Calculated properties

formula; symmetry; case; functional; remark; result
Al(C2H5)3* → Al(C2H5)2* + C2H5* step on a mixed Al/Rh-terminated RhAl(110) slab carrying 5.9 co-adsorbed Cl per nm²; -; 1.01 nm² cell; harmonic transition-state theory on r²SCAN+rVV10//rev-vdW-DF2; "the same calculation in rev-vdW-DF2 missed its lab check on clean surfaces' barriers; the layer rearranges into a higher form than its reference, and a lower one may exist; it may split as it lands; the saddle has no imaginary mode on a rigid slab; may be too fast, as any rise to the separated fragments isn't counted"; "log10 of the forward rate constant in s⁻¹ (200 °C) 7.6; log10 of the forward rate constant in s⁻¹ (300 °C) 8.5; log10 of the forward rate constant in s⁻¹ (400 °C) 9.1"
hydroxylated α-quartz SiO2(0001) (9.7 geminal silanols/nm²); -; ordered monolayer of the aminosilane C11H19NSi (O-H* + R-SiMe2(NMe2) → O-SiMe2R* + HNMe2, R = benzyl), 2.44 molecules per nm², 2 per cell; rev-vdW-DF2; "this kind of calculation missed its lab check; such tilts were far too large"; mean tilt of the tails from the surface normal 23.5 degrees
bare Co(0001) surface; -; "C atom (bonded to 2 H and 2 C; one of 2 alike) of intact adsorbed BuSH, coverage 1.19 per nm²"; PBEsol ΔSCF on r²SCAN+rVV10 geometries; "not checked against measurements; at best metastable, as a reacted form is lower; the hole is probably overscreened in this small cell"; core-level C 1s binding-energy shift (relative to C bonded to 2 H and 2 C in gaseous BuSH, the lower in binding energy of 2 such, after adding the adsorbate-free surface's work function) -0.67 eV
pristine Mo(110); -; band of the umbrella of CH3 bonded to Ga (one mode per cell) at the reacting site after the step GaMe3 → GaMe2* + Me*, 1.1 nm² cell; DFT (PBEsol); "not checked against measurements; the product may have lower forms"; infrared intensity (per cell, field normal to the surface) 0.4 km/mol
divanadium nitride (V2N); P-31m; Ir diffusion by exchange with a vacancy, on V's site, paired with a vacancy of V; PBEsol on r²SCAN geometries; "not checked against measurements; activation energies built on it missed their lab check"; "migration barrier (within the (001) plane) 2.79 eV; upper bound on the migration barrier (in all three dimensions) 3.51 eV; top of the highest hop in which the guest moves (above the lowest guest-vacancy pair) 2.26 eV"
the gas-phase ligand exchange Al(CH3)2Cl + SnCl4 → Al(CH3)Cl2 + Sn(CH3)Cl3; -; -; transition-state theory with Eckart tunneling on ωB97M-V//ωB97X-D3(BJ); "not checked against measurements; overstated, as the saddle lies below the reactants"; "log10 of the reaction probability per collision (100 °C, high-pressure limit) -6.0; log10 of the reaction probability per collision (200 °C, high-pressure limit) -6.0; log10 of the reaction probability per collision (300 °C, high-pressure limit) -5.9; log10 of the reaction probability per collision (400 °C, high-pressure limit) -5.9"
ordered GeSe0.25S0.75; P-1; Ni_{Ge} center, an ordered alloy, on the 2i site with 3 S neighbours at a mean 2.44 Å; r²SCAN+rVV10 with HSE06 band edges; this method missed its lab check; "highest stable charge 0.00 e; lowest stable charge -2 e"
β-Ga2O3; C2/m; Cr on Ga's site, octahedral Ga site, charge +1, 2 unpaired electrons, no free-carrier scattering, 1e20 defects/cm³; PBEsol (partly with r²SCAN force constants) + T-matrix and Boltzmann transport; "the same calculation in r2SCAN missed its lab check on dopants that give free carriers; the defect's scattering is probably a little low; leaves out scattering by the defect's spin or reorientation; the change in the bonds probably reaches beyond the atoms calculated; sensitive to a small gap between the defect's levels"; "mean phonon-defect scattering rate from the force-constant change alone (1.5 THz) 2.5 ns⁻¹; mean phonon-defect scattering rate from the force-constant change alone (2 THz) 12 ns⁻¹; mean phonon-defect scattering rate from the force-constant change alone (3 THz) 49 ns⁻¹; mean phonon-defect scattering rate from the force-constant change alone (4 THz) 38 ns⁻¹; mean phonon-defect scattering rate from the force-constant change alone (6 THz) 50 ns⁻¹"